r2SCAN meta-GGA run on amorphous Ga-Zn mixed oxide with a molar Ga-to-Zn ratio of 2:1, O atom (bonded to 2 Ga and 1 Zn; 3.00 Å from the defect) at an O vacancy (charge 0; the missing O was bonded to 3 Ga; nearest metals Ga at 1.4 Å, Ga at 1.6 Å, Ga at 2.0 Å, Zn at 3.4 Å and Ga at 3.5 Å) (remark: such values missed their lab check; a learned potential made the glass) finished: ¹⁷O C_Q = 6.05 MHz, electric field gradient asymmetry parameter = 0.12
rev-vdW-DF2 with spin-orbit coupling run on bilayer of GaSe-type GaInS2 (S-Ga-In-S from the bottom) on GaSe-type GaInS2 (S-In-Ga-S from the bottom) in AbbA BaaB stacking, sites lettered from the bottom, anions in capitals (remark: not checked against measurements) finished: valence band maximum with respect to the top-side vacuum level, at 0.17 of the Γ→K distance = -6.457 eV, fraction of the VBM probability density in layer 1 from the bottom = 50 %, fraction of the VBM probability density in layer 2 from the bottom = 50 %, CBM energy at the Γ point referenced to the top-surface vacuum level = -4.997 eV, contribution of layer 1 from the bottom to the conduction band minimum = 50 %, contribution of layer 2 from the bottom to the conduction band minimum = 50 %
HSE06 hybrid DFT run on wurtzite GaN, vacancy–Ca complex (V_Ga–Ca_Ga), net spin 2 μB at charge -2 and 1 μB at charge -3 (remark: one charge is never the lowest (negative U); the pair isn't bound at some charges) finished: mass-weighted displacement ΔQ between charge states -2 and -3 = 1.69 amu^½ Å, maximum ionic displacement between the -2 and -3 charge states = 0.11 Å
RPBE on rescaled r2SCAN geometries run on cubic Al₂Sc (Fd3̄m), freestanding 2.4 nm (111) film, 21 atomic layers, both faces Al-terminated and cut 1.64 Å above the next Sc layer finished: N(EF) = 0.632 states/(eV atom)
HSE06 hybrid DFT run on V_Ga near the interface of pseudomorphic Al₀.₅Ga₀.₅N on GaN(0001), 3.5 Å into the Al0.5Ga0.5N from interface 2, the N face, (000-1), of GaN against Al0.5Ga0.5N, at a site bonded to 4 N (remark: one site in one model; the defect moves or rebonds away from this site; this method missed its lab check) finished: U_eff = E(q+1) + E(q−1) − 2E(q) at q = +3 = 0.98 eV
r2SCAN+rVV10 run on free-standing (100) slab of tetragonal (P42/nmc) Hf₀.₅Zr₀.₅O₂ with 8 cation layers, indexed on a 3.6 × 3.6 × 5.2 Å cell, Hf and Zr in alternate planes, 1×2 cell, bare (remark: the same calculation in HSE06 missed its lab check; it may have no barrier to the lower form; only metastable; the k-mesh can miss a band edge) finished: depth of the bulk valence band maximum below the higher of the two surface vacuum levels = 7.12 eV, ionization energy from the bulk VBM at the surface with the lower vacuum level = 6.74 eV
r2SCAN+rVV10 run on bare Ir(111), band of the antisymmetric N-C stretch of CH3 bonded to N (mixed with the rock of CH3 bonded to N; the lower in wavenumber of 2 such; one mode per cell) at the reacting site before the step NMe2* + H* → HNMe2 (earlier: HNMe2 dissociates at a bond to H), 1.0 nm² cell (remark: not checked against measurements) finished: absolute IR intensity A per cell (E-field perpendicular to the surface) = 0.0 km/mol
r2SCAN meta-GGA run on As-vacancy defect near the interface of pseudomorphically strained Al₀.₂₅Ga₀.₇₅As on GaAs(001), 0.7 Å into the GaAs from interface 1, at a site bonded to 4 Ga (remark: one site in one model; the defect moves or rebonds away from this site; not converged with the cell's size; the same calculation in HSE06 missed its lab check) finished: U_eff = E(q+1) + E(q−1) − 2E(q) at q = -1 = 0.36 eV, U_eff = E(q+1) + E(q−1) − 2E(q) at q = -2 = -0.25 eV
HSE06 + transition-state theory with a kT/h prefactor run on V_O near the SiO₂/Si₀.₅Ge₀.₅(001) interface, Si₀.₅Ge₀.₅ strained to Si, 2.0 Å into the amorphous SiO2 from interface 1, total charge +1, reaction: among the atoms of Si-H-Si, a step that breaks Si-H and forms Si-Si and O-H (remark: one path at one site in one model; a more direct path may be much lower; not checked against measurements) finished: log10 of the forward rate constant (s⁻¹) from the ZPE-corrected barrier at 125 °C = -20.3, log10 of the forward rate constant (s⁻¹) from the ZPE-corrected barrier at 400 °C = -6.5
rev-vdW-DF2 run on reaction ScBr* + H* → Sc* + HBr* on Sc/Si-terminated ScSi(010) (axes c < a < b) (remark: this method missed its lab check; the path's real top is probably higher; a lower minimum lies just before the saddle; only an estimate, as no saddle converged; the top lies below the separated reactants or products) finished: activation barrier with respect to the separately adsorbed reactants = 3.05 eV
HSE06-D3(BJ) on r2SCAN+rVV10 geometries run on one N2 molecule on free-standing monolayer 1H-MoS2 with a vacancy of one Mo and three of its S neighbours (cut from the upper face) (remark: r2SCAN+rVV10 missed its lab check on the few such cases measured; the defect has reconstructed, with an atom moved to another site; one such state, which may not be the lowest) finished: energy of the chemisorbed state relative to the free gas molecule = -0.065 eV
r2SCAN meta-GGA run on amorphous indium gallium zinc oxide with an atomic ratio of In:Ga:Zn = 2:1:3, O atom (bonded to 1 In, 1 Ga and 2 Zn; 3.94 Å from the defect) at an O vacancy holding two H (charge +2; as one H on metal and a hydroxyl; the missing O was bonded to 2 In and 2 Zn; nearest metals In at 2.1 Å, In at 2.2 Å, Zn at 2.6 Å, Zn at 3.1 Å and Zn at 3.2 Å) (remark: not checked against measurements; a learned potential made the glass; without the cell's charged background, about 0.2 eV higher per unit of positive charge; with the core hole its sign may differ) finished: initial-state ΔBE(O 1s) vs. the O mean in the defect-free film = 0.59 eV, initial-state O 1s core-level binding energy shift relative to the same atom in the defect-free structure = 0.01 eV
r2SCAN+rVV10 run on clean InP(110), reaction SbH3(g) → SbH2* + H* (dissociative adsorption; SbH2 goes to the In atom and H to the P atom) at two bonded surface atoms (bare In and bare P), 1.47 nm² cell (remark: charges from the smooth valence density) finished: effective Bader charge at the TS geometry of the P atom taking part in the reaction = -0.76 e, effective Bader charge at the TS geometry of the In atom taking part in the reaction = 0.82 e, effective Bader charge at the TS geometry of the Sb atom taking part in the reaction = 0.53 e, effective Bader charge at the TS geometry of the H atom taking part in the reaction = -0.06 e
r2SCAN-D4/SMD//B3LYP-D4 run on wet-etch step in which aqueous F⁻ breaks the Nb-N bond of NbO(OH)₂-NHNbO(OH)₂ (a surface cluster model of surface-oxidized niobium nitride), 3 further explicit waters, etchant at 1 mol/L, a path on which the metal first binds the new group (remark: this method missed its lab check; the change with temperature is unreliable; the metal has fewer neighbors than in many solids, so may react far more easily than its film; the metal may hold too few waters; ωB97M-V's barriers on metals are below measured ones; forms with a further bridge, which can be much lower, were left out) finished: log10 of the per-bond transition state theory rate in s⁻¹ at 80 °C in 1 M etchant = 9.0
DFT (PBEsol) run on Ge (Fd3̄m), ordered alloy formed by replacing 1 out of every 16 Ge atoms with C, neutral Ge15C cell of symmetry F-43m, in shear on (111) along [11-2], other stresses relaxed (remark: not checked against measurements; earlier instabilities weren't tested) finished: ideal shear strength (first maximum of the true stress) = 4.26 GPa, engineering shear strain at peak shear stress = 21 %, relative change in ideal shear strength τ_max vs. the pure host = -10.1 %
harmonic transition-state theory on r2SCAN+rVV10//rev-vdW-DF2 run on N₂O(ads) → NO(ads) + N(ads) on Ru(0001) with 1.3 nm⁻² of preadsorbed 2,4-dimethylpentadienyl, 1.59 nm² cell, dmpd: 2,4-dimethylpentadienyl (remark: the same calculation in rev-vdW-DF2 missed its lab check on clean surfaces' barriers) finished: log10(k1/s⁻¹), forward step, T = 200 °C = 10.9, log10(k1/s⁻¹), forward step, T = 300 °C = 11.3, log10(k1/s⁻¹), forward step, T = 400 °C = 11.5, log10 of the reverse rate constant in s⁻¹ at 300 °C, per site at unit coverages = -8.1, common logarithm of the reaction probability per surface collision from the gas phase at 300 °C, layer blocking not included = 0.0